At the PBE level, Hf2GeSi3N8 in Cm (remark: doubtful: the cell and its end members may not have kept one structure) shows a formation energy referenced to the Imm2 phases of Ge3Si3N8 and Hf3Si3N8 of 69.41 meV/atom.